DFT results

GeZr3O8 (Pmmm, No. 47) was studied in vdW-DF-cx (remark: doubtful), where its hole effective mass (harmonic mean over directions) equals 1.040 m0. Within PBE0@PBE, Li8HfO6 (R-3) (at 2.5 GPa) is found to have a calculated band gap of 8.12 eV.